{"formula": "CrZn3As2Cl2", "sg": "Cmm2, No. 35", "xc": "r2SCAN+rVV10", "electronic DOS in a window of about ±0.4 eV centered on the Fermi energy [states/eV per atom]": 0.215, "spin polarization near EF [%]": 94.04, "largest local magnetic moment (spin contribution) [Bohr magnetons]": 3.461}
{"formula": "Ca2Pd3Ge", "sg": "R-3m, No. 166", "case": "neutral palladium-on-germanium antisite defect, simulation box of 24 atoms", "xc": "r2SCAN", "electronic DOS in a window of about ±0.4 eV centered on the Fermi energy [states/eV per atom]": 0.336}